Computed values

## SrMoO3 [Imma], +2.25% shear strain between [100] and [001]
r²SCAN+SOC results
remark: doubtful
electronic density of states near the Fermi level (within about 0.2 eV): 0.411 states/eV per atom

## tetragonal Ti7Cu [I4/mmm, No. 139]
r2SCAN results
electronic density of states near the Fermi level (within about 0.2 eV): 1.298 states/eV per atom

## hexagonal Sr3Mg3In2Ga [P-62m, No. 189]
HSE06 results
remark: doubtful
electronic density of states near the Fermi level (within about 0.2 eV): 0.520 states/eV per atom

## trigonal Pt2ZnPb2 [P-3m1, No. 164]
r2SCAN results
electronic density of states near the Fermi level (within about 0.2 eV): 0.399 states/eV per atom

## tetragonal TaPd [P4/nmm, No. 129]
r2SCAN results
electronic density of states near the Fermi level (within about 0.2 eV): 0.502 states/eV per atom
avg. Fermi velocity vF: 4.784 10⁵ m/s
Hill-averaged shear modulus GH: 72.29 GPa
Hill-averaged Young's modulus: 195.5 GPa
C11: 271.7 GPa
C12: 229.1 GPa

## Ag2Zn3In3 [R32], on the lattice of Ag2Zn3Al3
PBEsol results
electronic density of states near the Fermi level (within about 0.2 eV): 0.143 states/eV per atom

## monoclinic AuSn4InSb4 [P2, No. 3], ε = -1.5% along [001], all other strain components zero
PBEsol results
remark: doubtful
electronic density of states near the Fermi level (within about 0.2 eV): 0.486 states/eV per atom

## hexagonal Mg2PtAl [P63/mmc, No. 194]
AM05 results
electronic density of states near the Fermi level (within about 0.2 eV): 0.280 states/eV per atom

## monoclinic Zr2W2N3 [C2/m, No. 12], [100] axis strained uniaxially by +1.6%
HSE06 results
electronic density of states near the Fermi level (within about 0.2 eV): 0.194 states/eV per atom
energy relative to the unstrained structure: 3.123 meV/atom
applied uniaxial stress (σ > 0 for tension): 5.319 GPa

## rhombohedral Pb3BiO6 [R-3, No. 148]
r2SCAN results
electronic density of states near the Fermi level (within about 0.2 eV): 0.112 states/eV per atom

## rhombohedral Ti2Ag5 [R-3m, No. 166]
PBEsol results
electronic density of states near the Fermi level (within about 0.2 eV): 0.576 states/eV per atom

## hexagonal Co3N [P6322, No. 182]
HSE06 results
electronic density of states near the Fermi level (within about 0.2 eV): 0.094 states/eV per atom
spin polarization around the Fermi energy: 35.79 %
largest local magnetic moment (spin contribution): 1.476 Bohr magnetons